rhombohedral CsClF6 (R-3), biaxially strained by -1.6% in the (0001) plane by DFT (PBEsol) → lowest ω_opt(Γ) (< 0 if imaginary) 50.93 cm-1, direction-averaged optical dielectric constant 2.478, directionally averaged long-wavelength refractive index 1.574, Δn (ne − no) 0.014
monoclinic Sn2Zn2Se3Te (C2) by DFT (r2SCAN) (remark: doubtful: it relaxed to a cell whose proportions differ from the given one's by over 8%) → lowest ω_opt(Γ) (< 0 if imaginary) 46.04 cm-1, direction-averaged optical dielectric constant 10.70, directionally averaged long-wavelength refractive index 3.270
rhombohedral potassium niobate (R3m) by DFT (PBEsol) → lowest ω_opt(Γ) (< 0 if imaginary) 179.4 cm-1, direction-averaged optical dielectric constant 5.573, directionally averaged long-wavelength refractive index 2.361, Δn (ne − no) -0.087 [experiment: KNbO3 (Amm2): electronic permittivity = 4.69, refractive index = 2.33 (at 633 nm); KNbO3 (orthorhombic, Amm2): size of the birefringence = 0.1789 (single crystal, at 532 nm)]
CuAu-ordered copper indium sulfide (P-4m2), biaxially strained by +1% in the (001) plane by PET-MAD-S 1.6+D3(BJ) (machine-learned potential) → lowest ω_opt(Γ) (< 0 if imaginary) 63.12 cm-1
rhombohedral LuScB2O6 (R-3) by hybrid DFT (HSE06) → lowest ω_opt(Γ) (< 0 if imaginary) 136.1 cm-1
monoclinic RbNa2SbSeS3 (Cm) by DFT (r2SCAN) → lowest ω_opt(Γ) (< 0 if imaginary) 55.39 cm-1, direction-averaged optical dielectric constant 3.782, directionally averaged long-wavelength refractive index 1.945
orthorhombic ordered Si0.5Ge0.125Sn0.375 (Pmm2), at 1 GPa by GFN1-xTB (tight binding) → lowest ω_opt(Γ) (< 0 if imaginary) 29.17 cm-1
4H-tin disulfide by r²SCAN+rVV10 → lowest ω_opt(Γ) (< 0 if imaginary) 26.59 cm-1
rhombohedral AuVS2 (R-3m) by DFT (PBEsol) → lowest ω_opt(Γ) (< 0 if imaginary) 85.19 cm-1
trigonal CsPbO6I (P312) by PBE0+SOC → lowest ω_opt(Γ) (< 0 if imaginary) 49.69 cm-1
trigonal TiPtS2Se2 (P-3m1) by HSE06+D3(BJ) → lowest ω_opt(Γ) (< 0 if imaginary) 43.32 cm-1
tetragonal rutile tin dioxide, biaxially strained by +1.5% in the (100) plane by PET-MAD-S 1.6 (machine-learned potential) → lowest ω_opt(Γ) (< 0 if imaginary) 122.5 cm-1